Computed values

Cs4TaV3N8 [P-4m2, #115], using the Cs4TaNb3N8 cell parameters by r²SCAN → average electron effective mass 0.33 mₑ
ZnCu2SiTe3S [Pc] by mBJ → theoretical band-gap energy 0.92 eV